{"formula": "TlHTe", "sg": "P-1, #2", "xc": "HSE06+D3", "highest Gamma-point phonon wavenumber of the calculated cell [cm^-1]": 4303}
{"formula": "ZnPSe2S", "sg": "P-1, #2", "xc": "HSE06+D3", "highest Gamma-point phonon wavenumber of the calculated cell [cm^-1]": 572.3, "energy of mixing ΔE_mix (reference states: ZnPS3 and ZnPSe3, both in space group R-3) [meV/atom]": 3.386}